First-principles data

When rock-salt GdAs is calculated with r²SCAN+rVV10, the shear modulus is 55.9 GPa, the Young's modulus is 136 GPa, the Poisson ratio is 0.22, the density is 7.65 g/cm³, the hydrostatic bulk modulus is 80.3 GPa and the universal anisotropy index is 0.67.
When Pd2HfAl intermetallic (P6_3/mmc) is calculated with r²SCAN, the formation energy is -0.8 eV per atom.
We ran r²SCAN on Sc8P3S4 (C2/m) and found that its electrons per atom (filled shells, Sc 3d) is 1.9, its band centre from the Fermi level (filled shells, Sc 3d) is -3.09 eV, its electrons per atom (filled shells, P 3p) is 4.1, its band centre from the Fermi level (filled shells, P 3p) is -3.48 eV, its electrons per atom (filled shells, S 3p) is 4.8 and its band centre from the Fermi level (filled shells, S 3p) is -5.39 eV.
We ran r²SCAN+rVV10 on mercury thallium telluride (Hg2Tl6Te3) (P-1) and found that its states at the Fermi level per eV per atom of its element (Hg 5d) is 0.002, its states at the Fermi level per eV per atom of its element (Tl 6s) is 0.010, its states at the Fermi level per eV per atom of its element (Tl 6p) is 0.073, its states at the Fermi level per eV per atom of its element (Te 5s) is 0.002 and its states at the Fermi level per eV per atom of its element (Te 5p) is 0.090.
We ran r²SCAN+U on Cr2MoSiO6 (P1) and found that its hole mass (at 18° from [1−11]) is 1.2 m_e, its hole mass (at 19° from [10−1]) is 3.7 m_e and its hole mass (at 7° from [110]) is 4.3 m_e.
We ran r²SCAN on Zr2MoCo intermetallic (P4/mmm) (remark: metallic, and in good metals electrons carry most of the heat) and found that its bulk over shear modulus is 2.68, its longitudinal sound speed is 5.12 km/s, its transverse sound speed is 2.55 km/s, its mean sound speed is 2.87 km/s, its Debye temperature is 328 K and its minimum lattice thermal conductivity is 0.84 W/(m K).
When HfNi12Ga3 intermetallic (P4/mmm) is calculated with r²SCAN, the volume is 11 Å³ per atom.
When K3Nb2AsSe11 (Cc) is calculated with r²SCAN+rVV10, the nearest neighbours (Nb–Se) is 2.35 Å, the nearest neighbours (Se–Se) is 2.35 Å, the nearest neighbours (As–Se) is 2.39 Å and the nearest neighbours (K–Se) is 3.27 Å.